Calculated properties

## ordered AlSb0.125As0.875 [#216], point defect C_Al, ordered alloy, 16e Wyckoff site, mixed As3Sb1 coordination shell, average bond length 2.49 Å
HSE06 results
dNN(C–As) at q = +1: 2.10 angstrom
off-center displacement of C (charge state +1): 0.03 angstrom
dNN(C–As) at q = 0: 2.12 angstrom
off-center displacement of C (charge state 0): 0.03 angstrom
dNN(C–As) at q = -1: 2.18 angstrom
off-center displacement of C (charge state -1): 0.02 angstrom